Calculated properties

Crystal & Symmetry & Theory & Formation energy [eV per atom] \\
\hline
rhombohedral Ra$_{2}$PdZrO$_{6}$ & R3m & DFT-r2SCAN & -2.6 \\
orthorhombic Co$_{2}$NiBe$_{3}$ & Cmcm & DFT-r2SCAN & -0.3 \\
orthorhombic TaNb$_{2}$N$_{5}$ & Cmcm & DFT-r2SCAN & -1.1 \\
BaMg2In2 & I4/mmm & DFT-PBEsol & -0.3 \\
Hf2Ni2AlSb & P-4m2 & DFT-r2SCAN & -0.7 \\
hexagonal ThCuSi & P6$_{3}$/mmc & DFT-PBE & -0.6 \\
PtGeP & P21/c & DFT-r2SCAN & -0.5 \\
rhombohedral Bi$_{2}$MgTe$_{4}$ & R-3m & DFT-r2SCAN & -0.5 \\
monoclinic Ca$_{4}$Ni$_{3}$C$_{5}$ & C2/m & r2SCAN+rVV10 & -0.3 \\
tetragonal Sr$_{2}$As & I4/mmm & DFT-r2SCAN & -1.0 \\
orthorhombic K$_{4}$H$_{3}$(OH) & Amm2 & rev-vdW-DF2 & -0.6 \\
MgZnGa & P-6m2 & DFT-r2SCAN & -0.1 \\
tetragonal LiCu & P4/mmm & DFT-r2SCAN & 0.0 \\
orthorhombic Ga$_{3}$Al$_{2}$P$_{3}$S$_{3}$ & Pmm2 & DFT-r2SCAN & -0.8 \\
trigonal ThAuGe & P3m1 & DFT-r2SCAN & -0.8 \\
Pb2MgTeO6 & Fm-3m & DFT-r2SCAN & -1.6 \\